Calculations on *SiH$_{2}$OH → *SiHOH + *H over Ru(0001) with harmonic transition-state theory on r2SCAN+rVV10//rev-vdW-DF2 (remark: the same calculation in rev-vdW-DF2 missed its lab check on barriers; a bond is so stretched that an adsorbate may be little more than its pieces) yield a lg(k$_{fwd}$/s⁻¹) at 200 °C of 13.0, a lg(k$_{fwd}$/s⁻¹) at 300 °C of 13.0, a lg(k$_{fwd}$/s⁻¹) at 400 °C of 13.0 and a common logarithm of the rate constant of the back reaction in s⁻¹ per site, at 300 °C and unit coverages of 10.0.
With harmonic transition-state theory on r2SCAN+rVV10//rev-vdW-DF2, we obtain for *Mo(PF)F$_{2}$ → *Mo(PF)F + *F over Mo(110) (remark: the same calculation in rev-vdW-DF2 missed its lab check on barriers) a lg(k$_{fwd}$/s⁻¹) at 200 °C of 10.4, a lg(k$_{fwd}$/s⁻¹) at 300 °C of 10.7, a lg(k$_{fwd}$/s⁻¹) at 400 °C of 10.8 and a common logarithm of the rate constant of the back reaction in s⁻¹ per site, at 300 °C and unit coverages of 8.1.
With harmonic transition-state theory on optB88-vdW//rev-vdW-DF2, we obtain for the reaction Ta(N(CH3)2)2* + H* → Ta(N(CH3)2)* + HN(CH3)2* on Al-terminated Al3Ta(110) (remark: the same calculation in rev-vdW-DF2 missed its lab check on barriers; the saddle is only one stage's, and another may be higher; DFT didn't follow the whole path) a 200 °C forward rate constant per site at unit coverages, log10(k/s⁻¹) of -0.6, a 300 °C forward rate constant per site at unit coverages, log10(k/s⁻¹) of 2.0, a 400 °C forward rate constant per site at unit coverages, log10(k/s⁻¹) of 3.9 and a common logarithm of the rate constant of the back reaction in s⁻¹ per site, at 300 °C and unit coverages of 5.9.
With harmonic transition-state theory on rev-vdW-DF2, we obtain for NO_ad → N_ad + O_ad on MoSi$_{2}$(10$\bar{1}$1) (hexagonal, Si termination) (remark: this method missed its lab check on barriers) a lg(k$_{fwd}$/s⁻¹) at 200 °C of 12.4, a lg(k$_{fwd}$/s⁻¹) at 300 °C of 12.5, a lg(k$_{fwd}$/s⁻¹) at 400 °C of 12.6 and a common logarithm of the rate constant of the back reaction in s⁻¹ per site, at 300 °C and unit coverages of -8.5.
Calculations on the reaction N2* → 2 N* on Rh(111) precovered with 6.0 N per nm² (1.01 nm² cell) with harmonic transition-state theory on r2SCAN+rVV10//rev-vdW-DF2 (remark: the same calculation in rev-vdW-DF2 missed its lab check on clean surfaces' barriers; the layer has a lower arrangement that the search missed; the slab's lower magnetic state isn't used) yield a lg(k$_{fwd}$/s⁻¹) at 200 °C of -21.1, a lg(k$_{fwd}$/s⁻¹) at 300 °C of -15.4, a lg(k$_{fwd}$/s⁻¹) at 400 °C of -11.4 and a log10 of the probability of reaction per impinging gas molecule at 300 °C, provided the layer does not block it of -24.9.
Calculations on *CH$_{2}$CH + *O → *C$_{2}$H$_{2}$ + *OH on Ir(111) with harmonic transition-state theory on rev-vdW-DF2 (remark: this method missed its lab check on barriers) yield a 200 °C forward rate constant per site at unit coverages, log10(k/s⁻¹) of 1.2, a 300 °C forward rate constant per site at unit coverages, log10(k/s⁻¹) of 3.4, a 400 °C forward rate constant per site at unit coverages, log10(k/s⁻¹) of 4.9 and a common logarithm of the rate constant of the back reaction in s⁻¹ per site, at 300 °C and unit coverages of 2.3.
Calculations on the reaction CNH* → NH* + C* on Si/Ti-terminated C54-TiSi2(131) (axes a < b < c) with harmonic transition-state theory on r2SCAN+rVV10//rev-vdW-DF2 (remark: the same calculation in rev-vdW-DF2 missed its lab check on barriers) yield a lg(k$_{fwd}$/s⁻¹) at 200 °C of 0.2, a lg(k$_{fwd}$/s⁻¹) at 300 °C of 2.5 and a lg(k$_{fwd}$/s⁻¹) at 400 °C of 4.2.